Simulation summary

[HSE06 on r²SCAN+rVV10 geometries] a free-standing (100) film of 6 cation layers cut from monoclinic (P21/c) HfO2, with 2 HCl taken up on each face per 27 Å² cell (remark: not checked against measurements; sensitive to the arrangement of H; the k-mesh can miss a band edge): ionisation potential averaged over the two faces = 8.54 eV, depth of the conduction band minimum below the vacuum level, averaged over both faces = 3.58 eV, theoretical bandgap (counting any surface states) = 4.96 eV
[vdW-DF2] NH3 adsorbed on bare β-Mo2N(001), coverage 0.69 per nm², intact (remark: the same calculation in r2SCAN+rVV10 missed its lab check; the surface is metastable, as it has a lower form): adsorption energy (negative if bound) = -1.07 eV
[r²SCAN+rVV10] polar orthorhombic (Pca21) Hf0.5Zr0.5O2 with Al on 6.25% of the cation sites and compensating vacancies on 1.56% of the O sites, epitaxially strained to the (001) plane of the polar phase at +2% biaxial strain, in its own lowest-energy orientation, single Hf15Zr15Al2O63 SQS: Q_Bader(Al), mean = 2.59 e, Q_Bader(Hf), mean = 2.73 e, Q_Bader(Zr), mean = 2.69 e, Q_Bader(O), mean = -1.37 e
[HSE06 on r²SCAN+rVV10 geometries] Ca-substituted perovskite BaTiO3 (4 Ca on Ba sites per 8 formula units), one quasi-random cell, stress-free, space group Pmm2 (remark: not checked against measurements): theoretical bandgap = 3.52 eV